Calculated properties

Q: What does HSE06 give for orthorhombic vanadium(II) oxide in Pmmn, No. 59?
A: The computed smallest valence-to-conduction band separation at the same k-point is 3.59 eV, the mass density is 5.64 g/cm3 and the energy above the convex hull of competing phases is -39 meV atom⁻¹.
Experiment gives VO (rock-salt, Fm-3m) a density of 5.758 g/cm³ (287 K).

Q: What does HSE06 give for orthorhombic MgV2O5 in Cmcm, No. 63?
A: The computed smallest valence-to-conduction band separation at the same k-point is 3.88 eV, the mass density is 3.40 g/cm3 and the energy above the convex hull of competing phases is -3 meV atom⁻¹.